Crystal; Symmetry; System; Functional; Result
YNiAl2; Cmcm, orthorhombic; -; LDA; density of states within about 0.4 eV of the Fermi energy 0.470 states/eV per atom
BaPd5; P6/mmm, hexagonal; Au_{Pd} (8-fold site), 1 in every 30 substituted; HSE12; density of states within about 0.4 eV of the Fermi energy 0.514 states/eV per atom
La2CuZn4Ga3; C222, orthorhombic; Ag_{Zn} (site 3 of 3), 1 in every 12 substituted; r2SCAN; density of states within about 0.4 eV of the Fermi energy 0.420 states/eV per atom
ZrNbTi6Si8; P2/m; neutral Ti vacancy (site 1 of 4), 32-atom cell; HSE06; density of states within about 0.4 eV of the Fermi energy 0.449 states/eV per atom
L12 Ni3Sn; Pm-3m, cubic; Ir_{Ni}, 1 in every 24 substituted; r2SCAN; density of states within about 0.4 eV of the Fermi energy 0.803 states/eV per atom
LaFeAl11; P-1; neutral La-on-Al antisite (next to 8 Al and 1 Fe), 26-atom cell; WC; density of states within about 0.4 eV of the Fermi energy 0.497 states/eV per atom
In3N2P; Cmc21; -; LDA; density of states within about 0.4 eV of the Fermi energy 0.063 states/eV per atom
RhCo3Ni2Al6; Fmmm, orthorhombic; -; r2SCAN+rVV10; "density of states within about 0.4 eV of the Fermi energy 0.270 states/eV per atom; near-E_F spin polarization 19.75 %; maximum site-projected spin moment 1.108 Bohr magnetons"
gamma-Nb5Si3; -; As_{Si}, 1 in every 12 substituted; r2SCAN+SOC; density of states within about 0.4 eV of the Fermi energy 0.575 states/eV per atom
IrNi2Zn4; I4/mmm, tetragonal; Mn_{Ir}, 1 in every 4 substituted; vdW-DF-C09; "density of states within about 0.4 eV of the Fermi energy 0.440 states/eV per atom; near-E_F spin polarization -19.20 %; net μ_spin per cell 2.681 Bohr magnetons; maximum site-projected spin moment 2.710 Bohr magnetons"
Ti8Nb8Mo15Pb; Immm, orthorhombic; -; vdW-DF3-opt1; density of states within about 0.4 eV of the Fermi energy 1.061 states/eV per atom
RuWO5; Amm2; under -0.75% of biaxial strain in the (100) plane (on the ordered crystal's own axes); OFR2; density of states within about 0.4 eV of the Fermi energy 0.267 states/eV per atom
super-Cmcm InSb; -; -; SOGGA; density of states within about 0.4 eV of the Fermi energy 0.364 states/eV per atom
SnSi6C4Ge3; Cm, monoclinic; v_{C}⁰ (site 2 of 4), 42-site supercell; HSE06; density of states within about 0.4 eV of the Fermi energy 0.133 states/eV per atom
Nb2WRuO8; Cmmm; -; LDA; density of states within about 0.4 eV of the Fermi energy 0.323 states/eV per atom
TiNb2Al2; P4/mbm; neutral H interstitial, 30-atom cell; r2SCAN+SOC; density of states within about 0.4 eV of the Fermi energy 0.639 states/eV per atom